Calculated properties

With HISS, we obtain for the (10-11) surface of Na2ThAs2 [P-3m1] (6.9 Å film) a calculated minimum direct energy gap of 1.003 eV.
With PBEsol+U, we obtain for tetragonal scheelite VBiO4 a calculated minimum direct energy gap of 2.408 eV.
With WC, we obtain for CuLaO3 (010) [Pbcm] (6.3 Å thick film) a calculated minimum direct energy gap of 0.816 eV.
With HSE06, we obtain for the (010) surface of CdZn4S2Te3 [Cm] (8.3 Å film) a calculated minimum direct energy gap of 2.789 eV.
With HSE06, we obtain for Ba7Sb4O (001) [C2/m] (9.7 Å thick film) a calculated minimum direct energy gap of 1.675 eV.
Calculations on a sheet of AsP3 [Cm] (4 layers) with MVS yield a calculated minimum direct energy gap of 0.590 eV.
With HSE12, we obtain for PbSe2 [Pa-3] a calculated minimum direct energy gap of 1.410 eV.
With HSE06, we obtain for the (11-20) surface of NaLiZnTe2 [P3m1] (11.0 Å film) a calculated minimum direct energy gap of 2.482 eV.